Simulation summary

- HfZrCN (space group I-4m2, tetragonal), (100) surface plane, 6.9 Å thick film: LDA workfunction 3.04 eV
- MgLaPd2Ge2 (space group P-3m1), (10-10) surface, 15.0 Å film: HSE workfunction 4.33 eV